First-principles data

ωB97M-V/C-PCM//B3LYP-D4 predicts that the cleavage of the Ga–As bond by HCl in water for the GaCl2(H2O)-AsH2 cluster model of GaAs (microsolvated by 3 additional H2O, c(preassociated etchant) = 1 mol/L, entering ligand first adds to the metal center) (remark: this method missed its lab check; includes the metal's uptake of water; the metal may hold too few waters) has a free energy of intermediate 2, with the bond unbroken and a new non-aqua ligand on the metal centre, relative to the isolated reactants at 25 °C of -11.2 kJ mol⁻¹.

r²SCAN-D4/SMD//B3LYP-D4 gives the aqueous etch step in which the Si-O bond of the Ga-silicate cluster Si(OH)3-OGa(OH)2(H2O) is acid-hydrolyzed with H3O⁺ (3 additional explicit water molecules, 1 M etchant, associative mechanism) (remark: this method missed its lab check; includes the metal's uptake of water; the metal may hold too few waters; forms with a further bridge, which can be much lower, were left out) a second-intermediate free energy referenced to the free reactants (adduct, 25 °C) of 17.3 kJ mol⁻¹, a TS3 free energy vs. free reactants (Si-O bond rupture, 25 °C) of 33.7 kJ mol⁻¹ and a G(product complex) − G(separated reactants) at 25 °C of -4.9 kJ mol⁻¹.